At the GFN1-xTB (tight binding) level, Al2AsP in P-4m2 shows an alloy formation enthalpy from the F-43m parent compounds AlAs and AlP of -28.21 meV/atom.
According to PBE, ordered AlAs0.25P0.75 in P-43m, no. 215 (remark: doubtful: it includes the strain energy of another functional's geometry) has an alloy formation enthalpy from the F-43m parent compounds AlAs and AlP of 5.953 meV/atom.